Computed values

When an O vacancy near the interface of orthorhombic HfO2(100) on amorphous SiO2 (site bonded to 2 Hf and 1 Si, 0.3 Å on the orthorhombic HfO2 side of interface 2) is calculated with hybrid DFT (HSE06) (remark: one site in one model; shallow levels aren't counted; the defect moves or rebonds away from this site), the equilibrium defect charge state for E_F at the orthorhombic HfO2 VBM is 2 e and the stable charge state with the Fermi level at the CBM of orthorhombic HfO2 is -2 e.